Simulation summary

According to HISS, WRuNi2 (I-4m2) has an elastic constant C13 of 266.1 GPa, an elastic constant C33 of 461.3 GPa, an elastic constant C44 of 165.0 GPa, a Poisson's ratio (Hill average) of 0.321, a longitudinal speed of sound in a polycrystal of 5.971 km/s and a transverse speed of sound in a polycrystal of 3.064 km/s.
According to r²SCAN, Cs2NaTaTe3Se (Cm) has an energy of formation of -1.04 eV per atom.